Computed values

According to PBEsol, Pb4S3Se (Imma) has a formation energy of -0.55 eV/atom.

According to PET-OMat-S (machine-learned potential), a two-dimensional crystal of Mo4Se7S has a formation energy of -0.71 eV/atom.

At the PBEsol level, Na2Mn2CS (P4mm) shows a formation energy of -0.22 eV/atom.

At the SevenNet-0 (machine-learned potential) level, La2YLuO6 (P3m1) (P3m1 order with 30% unlike pairs) shows a formation energy of -3.48 eV/atom.

According to PBE, BaLi2SnSe4 (P-42c) has a formation energy of -1.03 eV/atom.

At the LDA level, PbSi2N4 (I-42d) (remark: doubtful: it includes the strain energy of another functional's geometry) shows a formation energy of -0.55 eV/atom.

According to PET-OMat-S (machine-learned potential), RuGe (Pm-3m) has a formation energy of -0.21 eV/atom.

According to PBEsol, In5GaBi6 (P-4m2) has a formation energy of -0.01 eV/atom.